Calculated properties

r2SCAN+D3(BJ) run on triclinic Zr₄Sr₄O₁₁ [P1, triclinic], neutral zirconium vacancy (site 3 of 4), 38-atom cell, from the pure elements (remark: doubtful: it includes the strain energy of another functional's geometry) finished: formation energy = 1.9 eV
PET-MAD-S 1.6 (machine-learned potential) run on rhombohedral dialuminum trisulfide [R3̄c, rhombohedral] finished: formation energy = -1.2 eV per atom [measured: Al2S3 (P61): formation enthalpy = -724 kJ/mol (single crystal, 298 K)]